DFT results

HSE06@PBE predicts that a neutral S vacancy in rock-salt magnesium monosulfide (periodic cell with 32 atoms) has a calculated widest gap near the Fermi level of 1.902 eV and a calculated gap between filled and empty levels of 1.902 eV.
PBE gives a neutral Te vacancy (site 2 of 2) in Be3CdS2Te2 (R3m, rhombohedral) (periodic cell with 32 atoms) a calculated widest gap near the Fermi level of 0.341 eV and a calculated gap between filled and empty levels of 0.341 eV.